| compound | system | functional | remark | infrared intensity (per cell, summed over both in-plane directions) [km/mol] |
|---|---|---|---|---|
| hydroxylated α-cristobalite SiO2(101) (single silanols, 4.9 OH/nm²) | band of the C-C stretch of CH bonded to two C and Mg (mixed with the bend of CH bonded to two C and Mg; the higher in wavenumber of 2 such; 2 modes per cell) at the reacting site after the step O-SiMe3* + MgCp2 → O-Mg(C5H5)* + Si(C5H5)Me3 (earlier: SiMe3(NMe2) binds at O-H and loses NMe2 as HNMe2), 1.6 nm² cell | DFT (PBEsol) | not checked against measurements; the product may have lower forms; rough, from few k-points | 0.3 |